| formula | symmetry | case | functional | remark | result |
|---|---|---|---|---|---|
| InGaZnO4 | P2/m | In antisite on the Zn site, Ga and Zn ordered in rows, charge +1, atom: O with 2 Ga at 1.94 to 1.95 Å, 1 Zn at 2.07 Å and 1 In at 2.25 Å, 2.2 Å from the defect | r²SCAN ΔSCF | such values missed their lab check | core-level O 1s binding-energy shift (relative to the same site in the perfect crystal) 0.81 eV; core-level O 1s binding-energy shift (relative to the mean over O's sites in the perfect crystal) 1.07 eV; initial-state part of the O 1s shift (relative to the same site in the perfect crystal) 0.92 eV; final-state (screening) part of the O 1s shift (relative to the same site in the perfect crystal) -0.11 eV |
| OH-terminated α-cristobalite SiO2(101) bearing 4.9 single Si–OH groups per square nanometer | - | O atom (in H5HfO3Si; bonded to Si and Hf) of the adsorbed product of the step Hf-O-H* + SiH3(NiPr2) → Hf-O-SiH3* + HNiPr2 (earlier: HfCl4 binds at O-H and loses Cl as HCl, then H2O replaces the grafted group's Cl with OH, releasing HCl (three times)), adsorption density 0.61 nm⁻² | r²SCAN ΔSCF on r²SCAN+rVV10 geometries | not checked against measurements; the product may have lower forms | core-level O 1s binding-energy shift (relative to O bonded to 2 H in gaseous H2O) -2.77 eV; initial-state part of the O 1s shift (relative to O bonded to 2 H in gaseous H2O) 0.09 eV; final-state (screening) part of the O 1s shift (relative to O bonded to 2 H in gaseous H2O) -2.86 eV |
| a-In–Ga–Zn–O with cation ratio In:Ga:Zn = 3:1:2 | - | O atom (neighbours Ga at 1.82 Å (which has 4 O), In at 2.12 Å (5 O), In at 2.20 Å (6 O); 3.98 Å from the defect) at interstitial H (charge -1; as H on metal; nearest metals In at 1.8 Å, In at 2.0 Å, In at 2.8 Å, In at 3.0 Å and In at 3.4 Å) | r²SCAN ΔSCF | not checked against measurements; a learned potential made the glass; usually not the lowest form at this charge; includes a lasting rearrangement of the glass; without the cell's charged background, about 0.2 eV higher per unit of positive charge | core-level O 1s binding-energy shift (relative to its element's mean in the defect-free film) 0.04 eV |
| In2O3 in the amorphous phase | - | O atom (neighbours In at 2.13 Å (which has 5 O), In at 2.15 Å (6 O), In at 2.51 Å (6 O), In at 2.54 Å (6 O); 1.97 Å from the defect) at an O vacancy (charge +2; the missing O was bonded to 4 In; nearest metals In at 2.0 Å, In at 2.4 Å, In at 2.5 Å, In at 2.7 Å and In at 3.2 Å) | r²SCAN ΔSCF | not checked against measurements; a learned potential made the glass; includes a lasting rearrangement of the glass; without the cell's charged background, about 0.2 eV higher per unit of positive charge | core-level O 1s binding-energy shift (relative to its element's mean in the defect-free film) 0.43 eV |
| HfZrO4 | Pc | complex formed by Hf-site Si and a native O interstitial, polar orthorhombic phase, Hf and Zr in alternate (001) planes, charge 0, atom: O with 1 O at 1.44 Å, 1 Hf at 2.15 Å and 1 Zr at 2.17 Å, bonded to the defect's own O | HSE06 ΔSCF on r²SCAN geometries | such values missed their lab check | core-level O 1s binding-energy shift (relative to the same site in the perfect crystal) 2.18 eV; core-level O 1s binding-energy shift (relative to the mean over O's sites in the perfect crystal) 1.94 eV |
| SiO2/4H-SiC stack with (0001) and (000-1) interfaces | - | O atom (bonded to 1 H at 1.03 Å and 2 Si at 1.74 to 1.82 Å; 2.8 Å from the defect's centre; 1.0 Å into the amorphous SiO2 from the interface at the Si face (0001) of 4H-SiC) at interstitial H (charge +1; 3.8 Å into the amorphous SiO2 from the interface at the Si face (0001) of 4H-SiC) in a stack | PBEsol ΔSCF on HSE06 geometries | atoms' shifts narrowly missed their lab check; one small model of the interface; a bond of the stack has broken | core-level O 1s binding-energy shift (relative to the mean line inside the amorphous SiO2 without the defect) 1.93 eV; initial-state part of the O 1s shift (relative to the mean line inside the amorphous SiO2 without the defect) 2.53 eV; final-state (screening) part of the O 1s shift (relative to the mean line inside the amorphous SiO2 without the defect) -0.60 eV |
| bare Co(0001) | - | O atom (bonded to C, and to Co of the surface) of intact adsorbed HCOOH, coverage 1.19 per nm² | r²SCAN ΔSCF on r²SCAN+rVV10 geometries | not checked against measurements | core-level O 1s binding-energy shift (relative to O bonded to C in gaseous HCOOH, after adding the adsorbate-free surface's work function) -1.82 eV; initial-state part of the O 1s shift (relative to O bonded to C in gaseous HCOOH, after adding the adsorbate-free surface's work function) 1.75 eV; final-state (screening) part of the O 1s shift (relative to O bonded to C in gaseous HCOOH, after adding the adsorbate-free surface's work function) -3.57 eV |
| ZnO | - | Li interstitial, charge +1, atom: O with 1 Li at 1.92 Å and 4 Zn at 2.01 to 2.05 Å, 1.9 Å from the defect | HSE06 ΔSCF on r²SCAN geometries | such values missed their lab check | core-level O 1s binding-energy shift (relative to the perfect crystal) 0.62 eV |
| SiO2 on Si(110) | - | O atom (bonded to 2 Si at 1.61 to 1.64 Å with an angle of 137°; 2.6 Å from the defect's centre; 5.4 Å into the amorphous SiO2 from the interface) at an O vacancy (charge 0; 4.7 Å into the amorphous SiO2 from the interface) in a stack | r²SCAN ΔSCF on HSE06 geometries | atoms' shifts narrowly missed their lab check; one small model of the interface | core-level O 1s binding-energy shift (relative to the same atom without the defect) -0.31 eV |
| pristine p(2×2)-reconstructed Ge(100) with buckled dimers | - | O atom (bonded to H and C) of intact adsorbed HCOOH, adsorption density 0.78 nm⁻² | r²SCAN ΔSCF on r²SCAN+rVV10 geometries | not checked against measurements; less sure, as electrons probably drifted into a level that the hole pulls down | core-level O 1s binding-energy shift (relative to O bonded to H and C in gaseous HCOOH) -1.73 eV; final-state (screening) part of the O 1s shift (relative to O bonded to H and C in gaseous HCOOH) -2.87 eV |
| monoclinic HfO2 | P21/c | Hf-site Ca, charge -2, atom: O with 2 Hf at 1.96 to 2.04 Å and 1 Ca at 2.21 Å, 2.2 Å from the defect | PBEsol ΔSCF on r²SCAN geometries | such values missed their lab check | core-level O 1s binding-energy shift (relative to the same site in the perfect crystal) -1.00 eV; core-level O 1s binding-energy shift (relative to the mean over O's sites in the perfect crystal) -1.24 eV |
| amorphous In-Ga-Zn oxide (In:Ga:Zn = 2:1:1) | - | O atom (neighbours Zn at 1.82 Å (which has 3 O), In at 2.11 Å (6 O), In at 2.21 Å (5 O), In at 2.36 Å (5 O); 2.58 Å from the defect) at an O vacancy holding two H (charge 0; as two H on metals; the missing O was bonded to 3 In and 1 Zn; nearest metals In at 2.0 Å, In at 2.2 Å, In at 2.3 Å, Zn at 3.1 Å and Ga at 3.6 Å) | HSE06 ΔSCF on r²SCAN geometries | not checked against measurements; a learned potential made the glass | core-level O 1s binding-energy shift (relative to its element's mean in the defect-free film) 0.34 eV |
| amorphous Ga-Zn oxide (Ga:Zn = 1:2) | - | O atom (of a hydroxyl; neighbours Ga at 1.89 Å (which has 4 O), Ga at 2.05 Å (5 O); H at 1.008 Å; 1.01 Å from the defect) at interstitial H (charge -1; as a hydroxyl; nearest metals Ga at 2.3 Å, Ga at 2.5 Å, Ga at 2.6 Å, Zn at 3.1 Å and Zn at 3.1 Å) | LAK ΔSCF on r²SCAN geometries | a learned potential made the glass; metals trap two of the electrons, and in HSE06 such forms are almost never as stable as charge +1; without the cell's charged background, about 0.2 eV higher per unit of positive charge | core-level O 1s binding-energy shift (relative to its element's mean in the defect-free film) 1.41 eV |
| a-In–Ga–Zn–O with cation ratio In:Ga:Zn = 1:2:1 | - | O atom (neighbours Ga at 1.86 Å (which has 4 O), Ga at 1.92 Å (5 O), In at 2.08 Å (6 O); 2.45 Å from the defect) at interstitial H (charge -1; as H on metal; nearest metals Zn at 1.7 Å, Ga at 1.9 Å, Ga at 2.5 Å, Ga at 2.8 Å and Zn at 3.1 Å) | HSE06 ΔSCF on r²SCAN geometries | not checked against measurements; a learned potential made the glass; usually not the lowest form at this charge; includes a lasting rearrangement of the glass; without the cell's charged background, about 0.2 eV higher per unit of positive charge | core-level O 1s binding-energy shift (relative to its element's mean in the defect-free film) -0.30 eV |
| ZrO2/SiO2 on Si(001) | - | O atom (bonded to 4 Zr at 2.04 to 2.79 Å; 0.6 Å into the amorphous ZrO2 from the SiO2/ZrO2 interface nearest the channel's upper face) in a stack | HSE06 ΔSCF | atoms' shifts narrowly missed their lab check; one small model of the interface; includes this model's interface dipole | core-level O 1s binding-energy shift (relative to the mean line inside the amorphous SiO2 on the channel's upper face) -0.99 eV |
| amorphous HfO2 between TiN(001) electrodes | - | O atom (bonded to 1 Al at 1.84 Å and 2 Hf at 2.01 to 2.15 Å; bonded to the added Al; 4.4 Å into the amorphous HfO2 from the electrode's outer plane) at Al on N's site (2.6 Å into the amorphous HfO2 from the electrode's outer plane) in a stack | PBEsol ΔSCF on r²SCAN geometries | atoms' shifts narrowly missed their lab check; one small model of the interface; the stack has a lower, rebuilt form; includes a wider rearrangement of the stack; atoms move off their sites; the shift's zero is unsure by a few tenths of an eV | core-level O 1s binding-energy shift (relative to the mean line 3 to 5.5 Å from the metal in the amorphous HfO2 without the defect) 0.55 eV; initial-state part of the O 1s shift (relative to the mean line 3 to 5.5 Å from the metal in the amorphous HfO2 without the defect) 0.26 eV; final-state (screening) part of the O 1s shift (relative to the mean line 3 to 5.5 Å from the metal in the amorphous HfO2 without the defect) 0.29 eV |